Pb2SnTiO6 (P4/mmm) | SevenNet-0 (machine-learned potential) | mean atomic volume 13.3 Å3/atom
monoclinic SnPbGeSi3N8 (#6), under biaxial strain of +2% in the (001) plane, other dimensions fixed | PBE (remark: doubtful) | harmonic mean of the directional hole effective masses 1.990 m_e
rhombohedral ordered Si3.5Ge1.5C2 (#160) | SCAN | calculated bandgap energy 0.00 eV
trigonal BeZn3S4 (#156), (11-20) biaxial strain, ε = +2% | PBEsol+D3 | harmonic mean of the directional hole effective masses 0.483 m_e
trigonal Cr2WHfN4 (#156) | PBE (remark: doubtful) | D(E) averaged from about 0.4 eV below to about 0.4 eV above EF 0.545 states/eV per atom
AlN (F-43m) | PBE+D3(BJ) (remark: doubtful) | harmonic mean of the directional hole effective masses 0.664 m_e
monoclinic WMo3S6Se2 (#8) | PET-OMAD-S+D3(BJ) (machine-learned potential) | G_VRH 48.97 GPa | polycrystalline Young's modulus (Hill) 121.6 GPa | ν (Hill average) 0.241
NaCl-type LiI, 2 GPa | PBE (remark: doubtful) | static k value 12.8 [experiment: LiI (Fm-3m) at ambient pressure: static permittivity = 16.85]